## all-amorphous SiO₂-on-InGaZnO₄ stack, O atom (bonded to 1 H at 1.01 Å, 2 In at 2.12 to 2.19 Å and 1 W at 2.37 Å; bonded to the added H and W; 6.0 Å into the amorphous InGaZnO4 from the other interface) at W on Ga's site with added H (charge +3; spin moment 1 μB; 6.8 Å into the amorphous InGaZnO4 from the interface) in a stack
PBEsol ΔSCF on HSE06 geometries results
remark: atoms' shifts narrowly missed their lab check; one small model of the interface; the mean of any spin-split line; includes a wider rearrangement of the stack; an unsure alignment
core-level O 1s binding-energy shift (relative to the mean line inside the amorphous InGaZnO4 without the defect): 1.68 eV

## m-hafnia, complex of a C dopant on an O site and a Sc dopant on a Hf site (CO–ScHf), charge +3, on the O site with 3 Hf at 2.04 to 2.14 Å, atom: O with 1 C at 1.36 Å, 1 Sc at 2.31 Å and 2 Hf at 2.31 to 2.33 Å, 1.4 Å from the defect
HSE06 ΔSCF on r2SCAN geometries results
remark: such values missed their lab check
core-level O 1s binding-energy shift (relative to the same site in the perfect crystal): 3.40 eV
core-level O 1s binding-energy shift (relative to the mean over O's sites in the perfect crystal): 3.14 eV

## cubic yttria (space group #206), complex of an Al dopant on an Y site and a Hf dopant on an Y site (AlY–HfY), charge -1, on the Y site with 6 O at 2.25 to 2.33 Å and the Y site with 6 O at 2.28 Å, atom: O with 1 Hf at 1.97 Å and 2 Y at 2.20 to 2.29 Å, 2.0 Å from the defect
PBEsol ΔSCF on r2SCAN geometries results
remark: such values missed their lab check
core-level O 1s binding-energy shift (relative to the perfect crystal): -0.67 eV

## monoclinic HfO₂(001)/amorphous SiO₂ stack, O atom (bonded to 1 H at 1.03 Å, 1 Si at 1.63 Å and 1 Hf at 2.17 Å; bonded to the added H; 0.8 Å into the amorphous SiO2 from the interface) at interstitial H (charge +1; 0.6 Å into the amorphous SiO2 from the interface) in a stack
PBEsol ΔSCF on HSE06 geometries results
remark: atoms' shifts narrowly missed their lab check; one small model of the interface
core-level O 1s binding-energy shift (relative to the same atom without the defect): 2.47 eV
initial-state part of the O 1s shift (relative to the same atom without the defect): 2.06 eV
final-state (screening) part of the O 1s shift (relative to the same atom without the defect): 0.41 eV

## amorphous Ga-Zn oxide (Ga:Zn = 5:1), O atom (neighbours Ga at 1.78 Å (which has 4 O), Zn at 1.95 Å (5 O), Zn at 1.97 Å (4 O); 3.54 Å from the defect) at an O vacancy (charge 0; the missing O was bonded to 3 Ga and 1 Zn; nearest metals Ga at 1.6 Å, Ga at 1.8 Å, Ga at 2.1 Å, Zn at 2.7 Å and Ga at 3.5 Å)
LAK ΔSCF on r2SCAN geometries results
remark: not checked against measurements; a learned potential made the glass
core-level O 1s binding-energy shift (relative to its element's mean in the defect-free film): -0.88 eV

## all-amorphous Al₂O₃-on-InGaZn₄O₇ stack, O atom (bonded to 2 Al at 1.81 to 1.92 Å and 2 Zn at 1.98 to 2.17 Å; 3.4 Å from the defect's centre; at the interface) at N on O's site with added H (charge 0; 1.7 Å into the amorphous InGaZn4O7 from the interface) in a stack
HSE06 ΔSCF results
remark: atoms' shifts narrowly missed their lab check; one small model of the interface
core-level O 1s binding-energy shift (relative to the mean line inside the atom's own layer without the defect): 0.00 eV

## non-crystalline In–Ga–Zn oxide with [In]:[Ga]:[Zn] = 1:3:6, O atom (of those within 4 Å) whose 1s level changes most at an O vacancy (charge +2)
r2SCAN ΔSCF results
remark: not checked against measurements; a learned potential made the glass; without the cell's charged background, about 0.2 eV higher per unit of positive charge; some sites aren't minima in HSE06; most sites include a lasting rearrangement of the glass
core-level O 1s binding-energy shift (relative to its element's mean in the defect-free film, mean over 37 sites): 0.35 eV
core-level O 1s binding-energy shift (relative to its element's mean in the defect-free film, lowest of 37 sites): -0.86 eV
core-level O 1s binding-energy shift (relative to its element's mean in the defect-free film, highest of 37 sites): 1.16 eV
core-level O 1s binding-energy shift (relative to its element's mean in the defect-free film, mean over the 4 sites where it's bonded to 2 Ga and 1 Zn): 0.36 eV
core-level O 1s binding-energy shift (relative to its element's mean in the defect-free film, mean over the 3 sites where it's bonded to 2 Ga and 2 Zn): 0.99 eV
core-level O 1s binding-energy shift (relative to its element's mean in the defect-free film, mean over the 3 sites where it's bonded to 1 Ga and 2 Zn): -0.23 eV

## rhombohedral LaAlO3 (space group R-3c), Bi substitutional on Al, charge +2, atom: O with 1 Al at 1.89 Å, 1 Bi at 2.03 Å and 4 La at 2.51 to 3.11 Å, 2.0 Å from the defect
r2SCAN ΔSCF results
remark: such values missed their lab check
core-level O 1s binding-energy shift (relative to the perfect crystal): 1.00 eV
initial-state part of the O 1s shift (relative to the perfect crystal): 1.34 eV
final-state (screening) part of the O 1s shift (relative to the perfect crystal): -0.34 eV

## amorphous In-Ga-Zn oxide (In:Ga:Zn = 5:1:6), O atom (of a hydroxyl; neighbours Zn at 2.02 Å (which has 4 O), Zn at 2.04 Å (5 O), In at 2.42 Å (5 O); H at 0.981 Å; 0.98 Å from the defect) at interstitial H (charge -1; as a hydroxyl; nearest metals Zn at 2.3 Å, Zn at 2.6 Å, In at 2.7 Å, In at 2.9 Å and In at 2.9 Å)
r2SCAN ΔSCF results
remark: a learned potential made the glass; it may ionize in a larger cell; metals trap two of the electrons, and in HSE06 such forms are almost never as stable as charge +1; includes a lasting rearrangement of the glass; without the cell's charged background, about 0.2 eV higher per unit of positive charge
core-level O 1s binding-energy shift (relative to its element's mean in the defect-free film): 1.04 eV

## amorphous oxide of Ga and Zn in the atomic ratio 1:2, O atom (neighbours Ga at 1.91 Å (which has 4 O), Zn at 2.00 Å (4 O), Zn at 2.00 Å (4 O), Zn at 2.04 Å (4 O)), pristine, quenched model 5
r2SCAN ΔSCF results
remark: not checked against measurements; a learned potential made the glass
core-level O 1s binding-energy shift (relative to its element's mean in the defect-free film): 0.33 eV

## amorphous oxide of In and Ga in the atomic ratio 1:1, hydroxyl's O at interstitial H (charge +1)
r2SCAN ΔSCF results
remark: a learned potential made the glass; without the cell's charged background, about 0.2 eV higher per unit of positive charge; some sites include a lasting rearrangement of the glass
core-level O 1s binding-energy shift (relative to its element's mean in the defect-free film, mean over 32 sites): 1.36 eV
core-level O 1s binding-energy shift (relative to its element's mean in the defect-free film, lowest of 32 sites): 0.53 eV
core-level O 1s binding-energy shift (relative to its element's mean in the defect-free film, highest of 32 sites): 2.12 eV
core-level O 1s binding-energy shift (relative to its element's mean in the defect-free film, mean over the 5 sites where it's bonded to 2 In): 1.09 eV
core-level O 1s binding-energy shift (relative to its element's mean in the defect-free film, mean over the 9 sites where it's bonded to 2 In and 1 Ga): 1.43 eV
core-level O 1s binding-energy shift (relative to its element's mean in the defect-free film, mean over the 5 sites where it's bonded to 3 In): 1.47 eV

## clean (110) surface of In₀.₅Ga₀.₅As, O atom (bonded to Mo, and to Ga of the surface) of intact adsorbed MoO2Cl2, coverage 0.69 × 10¹⁴ cm⁻²
r2SCAN ΔSCF on r2SCAN+rVV10 geometries results
remark: not checked against measurements; the alloy is an ordered stand-in; less sure, as electrons probably drifted into a level that the hole pulls down
core-level O 1s binding-energy shift (relative to O bonded to Mo in gaseous MoO2Cl2): -2.51 eV
final-state (screening) part of the O 1s shift (relative to O bonded to Mo in gaseous MoO2Cl2): -2.46 eV

## HfO2 on Si(001), O atom (bonded to 3 Hf at 2.00 to 2.17 Å; 3.5 Å from the defect's centre; 2.9 Å into the amorphous HfO2 from the interface) at an O vacancy with added H (charge +3; 0.5 Å into the amorphous HfO2 from the interface) in a stack
r2SCAN ΔSCF on HSE06 geometries results
remark: atoms' shifts narrowly missed their lab check; one small model of the interface; includes a wider rearrangement of the stack; atoms move off their sites; the passivant doesn't stay bonded at the defect
core-level O 1s binding-energy shift (relative to the same atom without the defect): 0.99 eV

## cation-terminated In₀.₅Ga₀.₅As(001)/Al₂O₃ heterostructure, O atom (bonded to 2 Al at 1.71 to 2.11 Å and 1 Ga at 1.85 Å; 1.5 Å from the defect's centre; 0.9 Å into the amorphous Al2O3 from the interface) at an O vacancy (charge +2; at the interface) in a stack
r2SCAN ΔSCF on HSE06 geometries results
remark: atoms' shifts narrowly missed their lab check; one small model of the interface; the alloy is an ordered stand-in
core-level O 1s binding-energy shift (relative to the same atom without the defect): 0.61 eV

## SiO₂-covered Si(110), O atom (bonded to 2 Si at 1.61 to 1.63 Å with an angle of 160°; 3.5 Å from the defect's centre; 2.8 Å into the amorphous SiO2 from the interface) at a Si dangling bond (backed by two O and one Si) with added SH (charge 0; 2.1 Å into the amorphous SiO2 from the interface) in a stack
HSE06 ΔSCF results
remark: atoms' shifts narrowly missed their lab check; one small model of the interface
core-level O 1s binding-energy shift (relative to the same atom without the defect): 0.19 eV

## alpha-quartz germania (space group #152), complex of an Al dopant on a Ge site and a Si dopant on a Ge site (AlGe–SiGe), charge -1, atom: O with 1 Si at 1.59 Å and 1 Al at 1.74 Å, 1.6 Å from the defect
HSE06 ΔSCF on r2SCAN geometries results
remark: such values missed their lab check
core-level O 1s binding-energy shift (relative to the perfect crystal): -1.69 eV

## nitrided SiO₂ on the (0001) and (000-1) faces of 4H-SiC, O atom (bonded to 2 Si at 1.59 to 1.70 Å with an angle of 134°; 1.8 Å from the defect's centre; 2.1 Å into the amorphous SiO2 from the interface at the C face (000-1) of 4H-SiC) at an O vacancy (charge +2; 1.5 Å into the amorphous SiO2 from the interface at the C face (000-1) of 4H-SiC) in a stack
r2SCAN ΔSCF on HSE06 geometries results
remark: atoms' shifts narrowly missed their lab check; one small model of the interface; a final state kept from drawing electrons into an empty level
core-level O 1s binding-energy shift (relative to the mean line inside the amorphous SiO2 without the defect): 1.88 eV

## adsorbate-free CoSi₂(111) cut to expose an intact Si-Co-Si sandwich layer, O atom (bonded to W, and to Si of the surface) of intact adsorbed WOCl4, coverage 0.91 × 10¹⁴ cm⁻²
r2SCAN ΔSCF on r2SCAN+rVV10 geometries results
remark: not checked against measurements; partly dissociated, with a bond stretched by over 18%; at best metastable, as a reacted form is lower
core-level O 1s binding-energy shift (relative to O bonded to W in gaseous WOCl4, after adding the adsorbate-free surface's work function): -2.70 eV
initial-state part of the O 1s shift (relative to O bonded to W in gaseous WOCl4, after adding the adsorbate-free surface's work function): -0.32 eV
final-state (screening) part of the O 1s shift (relative to O bonded to W in gaseous WOCl4, after adding the adsorbate-free surface's work function): -2.38 eV

## non-crystalline In–Ga–Zn oxide with [In]:[Ga]:[Zn] = 2:1:3, hydroxyl's O at interstitial H (charge +1)
LAK ΔSCF on r2SCAN geometries results
remark: a learned potential made the glass; without the cell's charged background, about 0.2 eV higher per unit of positive charge; some sites include a lasting rearrangement of the glass
core-level O 1s binding-energy shift (relative to its element's mean in the defect-free film, mean over the 5 sites where it's bonded to 1 In and 2 Zn): 1.39 eV
core-level O 1s binding-energy shift (relative to its element's mean in the defect-free film, mean over the 5 sites where it's bonded to 3 Zn): 1.73 eV

## amorphous Si3N4 with 4.3 F and 4.3 NH per nm², O atom (in C2H3O2; bonded to C; accepting an H bond from N) of reacted acetic acid (split into C2H3O2 (on Si) and H (on N)), coverage 0.86 per nm²
HSE06 ΔSCF on r2SCAN+rVV10 geometries results
remark: not checked against measurements; one small patch, and a learned potential made the glass; the surface is metastable, as it has a lower form; other products may be lower
core-level O 1s binding-energy shift (relative to O bonded to C in gaseous AcOH): -1.13 eV

## MgO (magnesium oxide), Li dopant on a Mg site (LiMg), charge -1, atom: O with 5 Mg at 2.04 to 2.07 Å and 1 Li at 2.16 Å, 2.2 Å from the defect
r2SCAN ΔSCF results
remark: such values missed their lab check
core-level O 1s binding-energy shift (relative to the perfect crystal): -0.76 eV
initial-state part of the O 1s shift (relative to the perfect crystal): -0.78 eV
final-state (screening) part of the O 1s shift (relative to the perfect crystal): 0.02 eV

## HfO₂ (amorphous) on MoS₂ (monolayer), O atom (bonded to 1 H at 0.97 Å and 2 Hf at 2.10 to 2.19 Å; bonded to the added H; 1.0 Å into the amorphous HfO2 from the interface) at Cl on S's site with added H (charge +2; 0.6 Å into the monolayer MoS2 from the interface) in a stack
PBEsol ΔSCF on HSE06+D3(BJ) geometries results
remark: atoms' shifts narrowly missed their lab check; one small model of the interface
core-level O 1s binding-energy shift (relative to the mean line inside the amorphous HfO2 without the defect): 1.51 eV
initial-state part of the O 1s shift (relative to the mean line inside the amorphous HfO2 without the defect): 1.06 eV
final-state (screening) part of the O 1s shift (relative to the mean line inside the amorphous HfO2 without the defect): 0.45 eV

## all-amorphous HfO₂-on-Al₂O₃ stack, O atom (bonded to 3 Al at 1.77 to 1.81 Å; 2.0 Å from the defect's centre; 3.0 Å into the amorphous Al2O3 from the interface) at an O vacancy (charge +2; 4.2 Å into the amorphous Al2O3 from the interface) in a stack
HSE06 ΔSCF results
remark: atoms' shifts narrowly missed their lab check; one small model of the interface; includes a wider rearrangement of the stack
core-level O 1s binding-energy shift (relative to the same atom without the defect): 1.45 eV

## non-crystalline In–Ga–Zn oxide with [In]:[Ga]:[Zn] = 4:1:1, O atom (neighbours In at 2.10 Å (which has 5 O), In at 2.15 Å (5 O), In at 2.18 Å (4 O); 2.34 Å from the defect) at an O vacancy with one H 3.6 Å away (charge -1; as H on metal; the missing O was bonded to 2 In, 1 Ga and 1 Zn; the metals nearest to the vacant site are Zn at 1.8 Å, In at 1.8 Å, Zn at 2.5 Å, In at 2.7 Å and In at 3.5 Å)
LAK ΔSCF on r2SCAN geometries results
remark: not checked against measurements; a learned potential made the glass; it may ionize in a larger cell; metals trap two of the electrons, and in HSE06 such forms are almost never as stable as charge +1; without the cell's charged background, about 0.2 eV higher per unit of positive charge
core-level O 1s binding-energy shift (relative to its element's mean in the defect-free film): -0.99 eV